Simulation summary

Formula  Symmetry  Case  Functional  Remark  Result
Mo diffusion along the (11-24)[1-100] symmetric tilt grain boundary in hcp Ru  -  -  RPBE  the same calculation in r2SCAN missed its lab check  E_seg relative to the most stable bulk Ru site (negative = bound) -0.13 eV
zinc-blende gallium monophosphide  F-43m, no. 216  N on the P site adjacent to a H interstitial defect (N_P–H_i), charge 0, C3v symmetry, local vibrational mode: the 3rd highest of 4, 2-fold degenerate  DFT-r2SCAN  -  H→D isotope shift of the defect's harmonic vibrational frequency -13.1 cm-1; harmonic frequency ratio r = ω(H)/ω(D) for deuterium substitution of the defect's hydrogen 1.028; Δω_harm (¹⁴N → ¹⁵N at the defect N) -14.0 cm-1
amorphous InGaZnO4 of low density (4.75 g/cm³)  -  In atom (neighbours O at 2.00, 2.06, 2.12 and 2.13 Å; nearest metal In at 3.20 Å; 2.42 Å from the defect) at an O vacancy holding one H (charge 0; as H on metal; the missing O was bonded to 3 In; nearest metals In at 2.2 Å, In at 2.3 Å, In at 2.4 Å, Zn at 3.2 Å and In at 3.7 Å)  LAK on r2SCAN geometries  not checked against measurements; a learned potential made the glass; it may ionize in a larger cell; the isotropic part lacks core polarization; this form is never the stable one in HSE06  Fermi contact term for ¹¹⁵In -137 MHz; A_min(¹¹⁵In) (hyperfine principal value of smallest magnitude) -129 MHz; principal value of A(¹¹⁵In) with the second-largest magnitude -136 MHz; largest-magnitude eigenvalue of the In-115 hyperfine matrix -146 MHz
reaction H2* + Cl* → HCl* + H* on Al-terminated Al3Ta(110) precovered with 8.6 Cl per nm²  -  periodic surface cell of 1.4 square nanometres  harmonic transition-state theory on r2SCAN+rVV10//rev-vdW-DF2  the same calculation in rev-vdW-DF2 missed its lab check on clean surfaces' barriers; the surface itself rearranges; the layer rearranges into a lower form than its reference; the layer has a lower arrangement that the search missed; may include a further rebuilding of the surface  log10 of the site-normalized backward rate constant in s⁻¹ at unit coverages, 300 °C -2.6
amorphous 2:1:2 indium-gallium-zinc oxide  -  O atom (of a hydroxyl; neighbours Zn at 2.13 Å (which has 5 O), In at 2.21 Å (6 O), Zn at 2.21 Å (5 O); H at 0.965 Å; 0.96 Å from the defect) at interstitial H (charge -1; as a hydroxyl; nearest metals In at 2.7 Å, Zn at 2.7 Å, Zn at 2.7 Å, Ga at 2.9 Å and Zn at 3.0 Å)  LAK on r2SCAN geometries  such values missed their lab check; a learned potential made the glass; metals trap two of the electrons, and in HSE06 such forms are almost never as stable as charge +1; includes a lasting rearrangement of the glass  nuclear quadrupole coupling constant C_Q of ¹⁷O -7.47 MHz; quadrupolar asymmetry parameter ηQ 0.59
cubic hafnium(III) nitride (HfN)  Fm-3m, no. 225  freestanding NW (wire axis ∥ [110], D = 0.8 nm), 14 atoms/cell, cell formula Hf7N7  DFT-r2SCAN  -  fraction of bulk bonds broken in the ideal cut (bond cutoff 2.7 Å) 26 %; share of atoms with fewer nearest neighbours than in the bulk (ideal cut) 79 %
zinc-blende ZnSe  F-43m, no. 216  As on the Se site (AsSe), charge -1, atom: Se with 4 Zn at 2.43 to 2.49 Å, 4.0 Å from the defect  DFT-r2SCAN  -  ground-state q_Bader(Se) -0.80 e; Se Bader charge variation ΔQ with respect to the perfect lattice 0.00 e
amorphous In-Zn oxide (In:Zn = 2:1)  -  O atom (bonded to 2 In and 2 Zn; to 3 In and 2 Zn without the defect; 2.98 Å from the defect) at an O vacancy (charge 0; the missing O was bonded to 3 In; nearest metals In at 1.7 Å, In at 2.3 Å, In at 2.5 Å, In at 3.0 Å and In at 3.2 Å)  HSE06 on r2SCAN geometries  such values missed their lab check; a learned potential made the glass; the structure isn't a minimum in HSE06  nuclear quadrupole coupling constant C_Q of ¹⁷O 4.50 MHz
missing O atom near the interface of SiO2 with 4H-SiC(1-100)  -  at a depth of 2.0 Å in amorphous SiO2 from interface 1, 2-fold coordinated by Si  DFT-HSE06  one site in one model; a nearby site is lower; a lower state of another sort isn't counted; this method missed its lab check  effective correlation energy U_eff at charge state +1 -0.60 eV
a free-standing (100) film of 8 cation layers cut from anatase (I41/amd) TiO2  -  2×1 cell, with 2 × (O replaced by 2 Cl) on each face per 72 Å² cell  one-shot HSE06 on r2SCAN+rVV10 orbitals and geometries  this method missed its lab check; the k-mesh can miss a band edge  bulk-referenced ionization potential (average of the two surfaces) 9.50 eV
Si0.5Ge0.5(100)-2×1 with one H saturating the dangling bond of each dimer atom  -  etch step (*Ge)(*Si)Si(OH)2 + H2O(g) + H2O(g) → (*Si)Si(OH)3 + *GeH + H2O(g) (H2O breaking the Si-Ge back bond, with a second H2O as the proton's relay; once the site has reacted with 1 H2O), Si centre, initial d(Si–O) = 1.64, 1.65 Å, d(Si–Si) = 2.36 Å, d(Si–Ge) = 2.40 Å, breaking the bond initially 2.40 Å long, 1.22 nm² cell  transition-state theory on HSE06-D3(BJ)//r2SCAN+rVV10 with a ωB97M-V cluster correction  r2SCAN+rVV10 missed its lab check on barriers; one random arrangement of the alloy  log10 k (k in s⁻¹, reaction from the adsorbed state, 25 °C) -9.5; log10 k (k in s⁻¹, reaction from the adsorbed state, 250 °C) -0.6; log10 k (k in s⁻¹, reaction from the adsorbed state, 600 °C) 4.2
a-InZnO (In:Zn = 1:2)  -  O atom (bonded to 3 In and 1 Zn; 2.97 Å from the defect) at interstitial H (charge -1; as H on metal; nearest metals Zn at 1.9 Å, In at 1.9 Å, Zn at 1.9 Å, Zn at 3.2 Å and Zn at 3.2 Å)  LAK on r2SCAN geometries  such values missed their lab check; a learned potential made the glass; usually not the lowest form at this charge; includes a lasting rearrangement of the glass  nuclear quadrupole coupling constant C_Q of ¹⁷O 3.25 MHz
C interstitial near the amorphous HfO2/amorphous InGaZn4O7 interface  -  1.1 Å into the amorphous InGaZn4O7 from interface 2, bonded to 3 O at charge +4, bonded to 1 In + 2 O at charge 0, Fermi level at the VBM of amorphous InGaZn4O7, against graphite  DFT-HSE06  one site in one model; not converged with the cell's size; an unsure charge correction; its depth differs with its charge; not checked against measurements  defect formation energy E_f for q = +4 -9.66 eV
TaN  P-62m  ε-phase structure, in shear on (01-10) along [0001], other stresses relaxed  DFT-r2SCAN  -  minimum eigenvalue of the acoustic tensor at 14% shear strain 126.1 GPa; minimum eigenvalue of the acoustic tensor at 17.5% shear strain 87.0 GPa
perovskite SrZrO3 with 1 Zr for Sr and 1 Sr vacancy in 8 formula units  -  lowest arrangement found, stress-free, space group Pmm2, pseudocubic axes a ≤ b ≤ c  PBEsol on r2SCAN+rVV10 geometries  not checked against measurements  avg. O Born effective charge (BEC, aa component) -2.83 e; mean Born effective charge Z*bb of O -2.72 e; average c-axis Born charge of oxygen -2.71 e
cubic magnesium monoxide (MgO)  Fm-3m, no. 225  S interstitial defect (S_i), at the lowest point of the migration energy curve  DFT-r2SCAN  a rival form or path lies close; not checked against measurements  lowest eigenvalue of the elastic dipole tensor in charge state +2, with the Fermi level at the VBM (positive for lattice expansion) 19.0 eV; elastic dipole tensor, middle principal component, q = +2, EF at VBM, positive if the defect expands the lattice 35.0 eV; most positive principal value of the elastic dipole tensor for charge state +2, Fermi level pinned at the VBM (positive for an expansive defect) 39.9 eV
the gas-phase protolysis TiCpCl3 + CH3OH → Ti(CH3O)Cl3 + CpH  -  -  transition-state theory with Eckart tunneling on PW6B95-D3(BJ)//ωB97X-D3(BJ)  the same calculation in ωB97M-V missed its lab check on rates; part of the path wasn't followed, so the barrier may be higher  common logarithm of the high-pressure limiting rate coefficient in cm³ molecule⁻¹ s⁻¹ at 100 °C -30.3; common logarithm of the high-pressure limiting rate coefficient in cm³ molecule⁻¹ s⁻¹ at 200 °C -27.2; common logarithm of the high-pressure limiting rate coefficient in cm³ molecule⁻¹ s⁻¹ at 300 °C -25.1; common logarithm of the high-pressure limiting rate coefficient in cm³ molecule⁻¹ s⁻¹ at 400 °C -23.6
amorphous 2:1:3 indium-gallium-zinc oxide  -  O atom (bonded to 2 In and 2 Zn; 3.83 Å from the defect) at interstitial H (charge -1; as a hydroxyl; nearest metals Zn at 2.4 Å, Ga at 2.4 Å, Zn at 2.4 Å, Zn at 2.7 Å and Ga at 3.1 Å)  HSE06 on r2SCAN geometries  such values missed their lab check; a learned potential made the glass; it may ionize in a larger cell; metals trap two of the electrons, and in HSE06 such forms are almost never as stable as charge +1; the sign means little, as η is near 1  nuclear quadrupole coupling constant C_Q of ¹⁷O -2.72 MHz
tetragonal Ta4N3  I4/mmm, no. 139  Zr on the Ta site (ZrTa), ordered-vacancy NaCl-type structure, most stable of the symmetry-inequivalent sites  DFT-r2SCAN  not checked against measurements; the ideal crystal is unstable in this method  dissolution energy of Zr with elemental bulk Zr and Ta as reference states -1.34 eV
C substituting for O, with H added, near the a-Al2O3/a-InGaZnO4 interface  -  3.5 Å from interface 2 on the amorphous InGaZnO4 side  DFT-HSE06  one site in one model; this method missed its lab check  C-13 A_iso for the atom with the most unpaired spin in the +2 charge state 32.1 MHz
bare Ta(110)  -  surface Ta atom (bonded to 10 Ta, and to B of the adsorbate; level with the adsorbate-free surface's top heavy atom) beside the adsorbed product of the step BH3 → BH2* + H*, coverage 0.81 per nm²  PBEsol ΔSCF on r2SCAN+rVV10 geometries  its lab check passed, but had no case like this; the product may have lower forms  Ta 4f7/2 binding energy (referenced to the Fermi level, calibrated to one measured line) 22.01 eV; Ta 4f7/2 binding energy shift relative to the substrate peak 0.45 eV
an extra Ir atom in amorphous Ta3N5  -  charge +3, mean over cells' lowest sites  DFT-r2SCAN  this method missed its lab check; a learned potential made the glass  nearest-neighbour distance from Ir 1.96 Å
aminated monoclinic HfO2(001), with 3.8 bridging NH2 and 3.8 bridging OH per nm²  -  Cl atom (bonded to Hf of the surface; accepting an H bond from N) of reacted Cl2 (split into Cl (on Hf) and Cl (on N)), coverage 0.95 per nm²  r2SCAN ΔSCF on r2SCAN+rVV10 geometries  its lab check passed, but had no case like this; the surface is metastable, as it has a lower form; other products may be lower  Cl 2p3/2 binding energy (referenced to the vacuum level of the adsorbate-free surface, calibrated to one measured line) 202.16 eV
ferroelectric LiTaO3  R3c  Pt on Ta's site  DFT-HSE06  a further charge may be stable; the carriers may be the host's own; a charge may not be stable  maximum stable charge state 3 e